{"compound": "Hf₃Sr₂N₅", "space_group": "P2₁/m", "method": "DFT-r2SCAN", "surface energy for the energetically favored orientation and termination [J m⁻²]": 0.89}
{"compound": "SrLaO", "space_group": "C2/m", "method": "r2SCAN+rVV10", "surface energy for the energetically favored orientation and termination [J m⁻²]": 0.40, "work function ϕ of the energetically favoured termination of the easiest-to-form crystal face [eV]": 2.80}
{"compound": "Pd₃YBa₂", "space_group": "Cmcm", "method": "DFT-r2SCAN", "surface energy for the energetically favored orientation and termination [J m⁻²]": 0.28, "work function ϕ of the energetically favoured termination of the easiest-to-form crystal face [eV]": 1.89}
{"compound": "CsSc2Zr14Ga4Si10Sb2", "space_group": "Cmmm", "method": "DFT-r2SCAN", "surface energy for the energetically favored orientation and termination [J m⁻²]": 0.28, "work function ϕ of the energetically favoured termination of the easiest-to-form crystal face [eV]": 1.71}
{"compound": "Al₉Au₂PtBa₃", "space_group": "P4/nmm", "method": "DFT-r2SCAN", "surface energy for the energetically favored orientation and termination [J m⁻²]": 0.37, "work function ϕ of the energetically favoured termination of the easiest-to-form crystal face [eV]": 2.03}
{"compound": "Hf₉BaN₁₂", "space_group": "C2/m", "method": "r2SCAN+rVV10", "surface energy for the energetically favored orientation and termination [J m⁻²]": 0.49, "work function ϕ of the energetically favoured termination of the easiest-to-form crystal face [eV]": 2.66}
{"compound": "Y₃O₄", "space_group": "R-3m", "method": "DFT-r2SCAN", "surface energy for the energetically favored orientation and termination [J m⁻²]": 0.56}
{"compound": "InLa₄RbTe₄", "space_group": "P2/m", "method": "r2SCAN+rVV10", "surface energy for the energetically favored orientation and termination [J m⁻²]": 0.29, "work function ϕ of the energetically favoured termination of the easiest-to-form crystal face [eV]": 2.59}
{"compound": "BaSc8As4Se6", "space_group": "P21/m", "method": "DFT-r2SCAN", "surface energy for the energetically favored orientation and termination [J m⁻²]": 0.55}
{"compound": "NbSrCN", "space_group": "P4/nmm", "method": "DFT-r2SCAN", "surface energy for the energetically favored orientation and termination [J m⁻²]": 0.54, "work function ϕ of the energetically favoured termination of the easiest-to-form crystal face [eV]": 2.38}
{"compound": "HfNb2C3", "space_group": "P63/mmc", "method": "DFT-r2SCAN", "surface energy for the energetically favored orientation and termination [J m⁻²]": 2.05, "work function ϕ of the energetically favoured termination of the easiest-to-form crystal face [eV]": 3.53}
{"compound": "Th₃Y₄KAs₆Te₂", "space_group": "R-3m", "method": "DFT-r2SCAN", "surface energy for the energetically favored orientation and termination [J m⁻²]": 0.49, "work function ϕ of the energetically favoured termination of the easiest-to-form crystal face [eV]": 0.79}
{"compound": "InPtMg₅", "space_group": "P4/mmm", "method": "DFT-r2SCAN", "surface energy for the energetically favored orientation and termination [J m⁻²]": 0.69, "work function ϕ of the energetically favoured termination of the easiest-to-form crystal face [eV]": 3.80}
{"compound": "RuMg₂Sr₃O₃", "space_group": "P4/nmm", "method": "DFT-r2SCAN", "surface energy for the energetically favored orientation and termination [J m⁻²]": 0.59, "work function ϕ of the energetically favoured termination of the easiest-to-form crystal face [eV]": 1.03}
{"compound": "ordered AcTe₀.₅Se₀.₅", "space_group": "P4/mmm", "method": "r2SCAN+rVV10", "surface energy for the energetically favored orientation and termination [J m⁻²]": 0.77}
{"compound": "Hf₂Sc₂₀Ba₄Cs₂Ge₆N₁₇", "space_group": "I4/mmm", "method": "DFT-PBEsol", "surface energy for the energetically favored orientation and termination [J m⁻²]": 0.04, "work function ϕ of the energetically favoured termination of the easiest-to-form crystal face [eV]": 1.34}